{"formula": "atomic H on the stepped Mo(321) surface", "case": "the most weakly bound atom of an adsorbed layer of 14.4 H atoms/nm² (8 per cell), with the others left on the surface, most stable site", "xc": "rev-vdW-DF2", "greatest distance moved by a host atom under the combined influence of the cell's H atoms [Å]": 0.17, "host-lattice strain energy per cell due to all H atoms [eV]": 0.32}
{"formula": "subsurface O interstitial in Rh(111)", "case": "1.8 O atoms/nm², most stable site up to 2.15 Å deep", "xc": "rev-vdW-DF2", "maximum displacement of the host atoms [Å]": 0.71, "deformation energy E_def of the host lattice [eV]": 1.60}